DFT results

At the PBE level, a sheet of HfZrNbTe6 shows a WF of 4.62 eV.
At the PBE level, the (1 1 0) face of rock-salt zirconium(III) nitride (Fm-3m) (d_slab = 9.6 Å) shows a WF of 2.73 eV. As measured, ZrN (Fm-3m) has a work function of 3.9 eV.
According to PBE+D3(BJ), a two-dimensional structure of ReWS4 (rhenium tungsten sulfide) (Pm) (1-layer) has a WF of 4.34 eV.
According to PBEsol, the (1 1 0) face of Co-Ni-Cu compound CoNi2Cu (Pmm2) (d_slab = 6.0 Å) has a WF of 5.09 eV.
At the PBE level, the (11-20) face of NbTiN2 (niobium titanium nitride) (P3m1) (d_slab = 4.8 Å) shows a WF of 3.45 eV.
At the PBE level, a bismuth substitutional on tellurium (Bi_Te) in a sheet of hafnium(IV) telluride (HfTe2) (1-in-24 replacement) shows a WF of 4.78 eV.
At the r2SCAN level, the (0 0 1) face of LaMnSi2 (lanthanum manganese silicide) (Cmcm) (d_slab = 8.1 Å) (remark: doubtful) shows a WF of 3.62 eV.
At the r2SCAN+rVV10 level, a two-dimensional structure of Hf3VSe8 (hafnium vanadium selenide) (C2/m) (2L) (remark: doubtful) shows a WF of 5.48 eV.